First-principles data

With rVV10, we obtain for Al2O3 [P21/c] (remark: doubtful: it includes the strain energy of another functional's geometry) an enthalpy of formation of -3.16 eV/atom. In the lab, Al2O3 (rhombohedral, R-3c) shows a formation enthalpy of -1675.7 kJ/mol (298 K).